First-principles data

PdGa₃Sn (P2₁/m, no. 11) by r2SCAN -> interband ε2 at 3 eV 13, interband ε2 at 5 eV 5.2
MnPt5Sn (P4/mmm) by r2SCAN -> interband ε2 at 3 eV 15, interband ε2 at 5 eV 6.0
Y₂Ni₃RhSi₄ (P-4m2, no. 115) by r2SCAN -> interband ε2 at 3 eV 12, interband ε2 at 5 eV 7.7
NiCu₃ (Pmmn, no. 59) by r2SCAN -> interband ε2 at 0.5 eV 31, interband ε2 at 0.75 eV 33, interband ε2 at 1 eV 33, interband ε2 at 1.25 eV 29, interband ε2 at 1.5 eV 24, interband ε2 at 2 eV 19
Ba₂MgPt₃Sb₄ (P-4m2, no. 115) by r²SCAN+rVV10 -> interband ε2 at 3 eV 10, interband ε2 at 5 eV 7.5
Pd₁₅InBi₄ (P4/mmm, no. 123) by r2SCAN -> interband ε2 at 0.5 eV 37, interband ε2 at 0.75 eV 29, interband ε2 at 1 eV 38, interband ε2 at 1.25 eV 34, interband ε2 at 1.5 eV 36, interband ε2 at 2 eV 35
Y4RuIr (C2/c) by r2SCAN -> interband ε2 at 3 eV 16, interband ε2 at 5 eV 6.7
Y₆Mg₂₃Pt (Fm-3m, no. 225) by r2SCAN -> interband ε2 at 0.5 eV 113, interband ε2 at 0.75 eV 73, interband ε2 at 1 eV 55, interband ε2 at 1.25 eV 42, interband ε2 at 1.5 eV 24, interband ε2 at 2 eV 19